compound; space group; functional; volume per atom [Å3/atom]
MgH12TeO9; R3; MACE-MPA-0 (machine-learned potential); 9.2
triclinic ZnAg2SiSSe3; P1, #1; DFT (PBEsol); 22.4